compound & symmetry & case & functional & remark & result \\
\hline
aluminum thiophosphate & C2/m & - & r²SCAN+rVV10 & - & calculated least direct gap 2.46 eV \\
Mo0.5Cr0.5Si2 & P6222 & random alloy & r2SCAN & - & energy of formation -0.3 eV per atom \\
Mg4CdS5(11-20) surface & P3m1 & outermost layer Mg4CdS5, subsurface Mg4CdS5, from the bulk band edges & r2SCAN & - & ionization potential 6.2 eV \\
disilicon dinitride oxide & Cmc21 & vacancy on the nitrogen sublattice paired with an interstitial hydrogen atom & HSE06 & v_N–H_i(0) can rearrange into a lower defect; v_N–H_i can rearrange into a lower defect & net spin moment (charge 0) 0 μB \\
Mo0.25W0.75Se2 & P63/mmc & randomly mixed alloy & HSE06 & - & calculated band gap 1.5 eV \\
YAgSe2 & P-421m & (100) surface, ending in Se over YAg, from the bulk band edges & r2SCAN & - & electron affinity 4.6 eV \\
NaGaO2 & Pna21 & interstitial H, in the growth that favours it most & r²SCAN with HSE06 band edges & - & formation energy with Fermi level at valence band top (charge +1) -1.76 eV; formation energy with Fermi level at valence band top (charge -1) 6.44 eV \\
1T-hafnium disulfide & P-3m1 & sulfur interstitial & r²SCAN+rVV10 with HSE06 band edges & - & unpaired electrons (charge +2) 0.00; unpaired electrons (charge +1) 1; unpaired electrons (charge 0) 0.00 \\